- RbTlWO4 (C2/m): r2SCAN computed band-gap energy 4.13 eV